DFT results

B2 Cr5 P1 [Fmmm], Sb atom occupying a Cr lattice site (9-fold site), 1 in 20 by r²SCAN → N(E) within ~0.4 eV of E$_{F}$ 0.903 states/eV per atom
Pd1 S2 V1 [P$\bar{6}$m2], neutral missing S atom, 36-atom cell by r2SCAN+rVV10 → N(E) within ~0.4 eV of E$_{F}$ 0.593 states/eV per atom
In2 Mg5 Zn1 [C2/m], Cd atom occupying an In lattice site, 1 in 8 by GGA-PBEsol → N(E) within ~0.4 eV of E$_{F}$ 0.381 states/eV per atom
Zr3MoRh2 [P4/mmm], neutral Mo vacancy, 24-atom cell by MS-PBEl → N(E) within ~0.4 eV of E$_{F}$ 0.746 states/eV per atom
Nb2 Si1 [I4/mcm] by HSE → N(E) within ~0.4 eV of E$_{F}$ 0.514 states/eV per atom
Ag6 As2 Sr1 [P4/mmm], neutral missing Sr atom, 36-atom cell by r²SCAN → N(E) within ~0.4 eV of E$_{F}$ 0.319 states/eV per atom
YRh4B4 [P42/nmc] by r²SCAN → N(E) within ~0.4 eV of E$_{F}$ 0.392 states/eV per atom
C2 Ge1 Si3 [P2], Sn atom occupying a Ge lattice site, 1 in 4 by r²SCAN (remark: doubtful: the average over energy may be far from the value at the Fermi level itself, and can even change the other way) → N(E) within ~0.4 eV of E$_{F}$ 0.096 states/eV per atom
Fe1 Ga5 [I4/mcm], Pt atom occupying a Fe lattice site, 1 in 8 by r2SCAN+rVV10 → N(E) within ~0.4 eV of E$_{F}$ 0.400 states/eV per atom, spin polarisation near the Fermi level -38.39 %, total spin moment per cell 10.47 Bohr magnetons, maximum atom-resolved spin moment 1.873 Bohr magnetons
Cu6 Ga1 Zn1 [P$\bar{6}$m2] by optB86b-vdW → N(E) within ~0.4 eV of E$_{F}$ 0.290 states/eV per atom
Fe4PtPd [F-43m] by GGA-PBEsol → N(E) within ~0.4 eV of E$_{F}$ 0.864 states/eV per atom, spin polarisation near the Fermi level -7.28 %, maximum atom-resolved spin moment 2.289 Bohr magnetons
B2 Ir3 Lu1 [P6/mmm] by HSE → N(E) within ~0.4 eV of E$_{F}$ 0.223 states/eV per atom
N4 Nb1 Ti1 Zr2 [P4mm], neutral missing N atom (next to 1 Ti and 5 Zr), 32-atom cell by r²SCAN → N(E) within ~0.4 eV of E$_{F}$ 0.396 states/eV per atom
Co5 Rh3 Ru2 [P3m1], Ni atom occupying a Ru lattice site (site 2 of 2), 16.7% Ni by r²SCAN → N(E) within ~0.4 eV of E$_{F}$ 0.959 states/eV per atom, spin polarisation near the Fermi level -25.82 %, total spin moment per cell 34.08 Bohr magnetons, maximum atom-resolved spin moment 2.061 Bohr magnetons
Sc2Ge3Te6 [Cm] by DFT-LDA → N(E) within ~0.4 eV of E$_{F}$ 0.224 states/eV per atom
Au1 Pd8 Sr3 [C2/m], neutral missing Pd atom (6-fold site), 36-atom cell by GGA-PBEsol → N(E) within ~0.4 eV of E$_{F}$ 0.605 states/eV per atom
Ca2 Ga1 In8 [Cmmm] by HSE → N(E) within ~0.4 eV of E$_{F}$ 0.403 states/eV per atom
L12 AuCu3 [Pm-3m] by GGA-PBEsol → N(E) within ~0.4 eV of E$_{F}$ 0.295 states/eV per atom
C4 Nb3 Ta3 W2 [P3m1], Pb atom occupying a Ta lattice site (site 2 of 3), 1 in 12 by r²SCAN → N(E) within ~0.4 eV of E$_{F}$ 0.353 states/eV per atom
TiTa2V3C3 [P3m1] by GGA-PBEsol → N(E) within ~0.4 eV of E$_{F}$ 0.658 states/eV per atom
Ba2 Ge1 Sn1 Zn2 [P$\bar{6}$m2], Bi atom occupying a Sn lattice site, 1 in 4 by DFT-LDA → N(E) within ~0.4 eV of E$_{F}$ 0.396 states/eV per atom
α-Ta2C [P-3m1], Gd substituting for Ta, 1 in 18 by optB86b-vdW+U → N(E) within ~0.4 eV of E$_{F}$ 0.399 states/eV per atom, spin polarisation near the Fermi level -4.59 %, total spin moment per cell 7.5 Bohr magnetons, maximum atom-resolved spin moment 6.919 Bohr magnetons
Ca1 Fe1 Ru1 Si2 [I$\bar{4}$m2], Ni atom occupying a Fe lattice site, 1 in 5 by r2SCAN+rVV10 → N(E) within ~0.4 eV of E$_{F}$ 0.454 states/eV per atom, spin polarisation near the Fermi level -20.56 %, total spin moment per cell 8.384 Bohr magnetons, maximum atom-resolved spin moment 2.322 Bohr magnetons
BaTeSe [Imm2], neutral Se-on-Te antisite (4-fold site), 36-atom cell by GGA-PBEsol (remark: doubtful: it relaxed to a cell whose proportions differ from the given one's by over 8%) → N(E) within ~0.4 eV of E$_{F}$ 0.166 states/eV per atom
O8 Sr1 Ti4 [R$\bar{3}$m], La atom occupying a Sr lattice site, 1 in 4 by HSE → N(E) within ~0.4 eV of E$_{F}$ 0.213 states/eV per atom
Bi1 Ge2 In1 Te5 [P3m1] by rVV10 → N(E) within ~0.4 eV of E$_{F}$ 0.335 states/eV per atom
Ag1 In1 Ir1 Mg1 [F$\bar{4}$3m], Pt atom occupying an Ag lattice site, 1 in 8 by r²SCAN → N(E) within ~0.4 eV of E$_{F}$ 0.359 states/eV per atom
Hf2 Ni2 Si3 [P2$_{1}$/m] by HSE12 → N(E) within ~0.4 eV of E$_{F}$ 0.234 states/eV per atom
famatinite-type Cu$_{3}$AsSe$_{4}$, S atom occupying a Se lattice site, 1 in 16 by r²SCAN → N(E) within ~0.4 eV of E$_{F}$ 0.341 states/eV per atom
Cu3 Ga1 Hf2 [Fmmm], Ag atom occupying a Cu lattice site (site 1 of 2), 16.7% Ag by r2SCAN+SOC → N(E) within ~0.4 eV of E$_{F}$ 0.640 states/eV per atom
L21 TiCu$_{2}$Al, Co atom occupying an Al lattice site, 1 in 8 by TM → N(E) within ~0.4 eV of E$_{F}$ 0.438 states/eV per atom, spin polarisation near the Fermi level -6.87 %, maximum atom-resolved spin moment 1.666 Bohr magnetons
Pt1 Se2 Ta1 Te2 [P$\bar{3}$m1], neutral missing Se atom, 24-atom cell by rVV10 → N(E) within ~0.4 eV of E$_{F}$ 0.526 states/eV per atom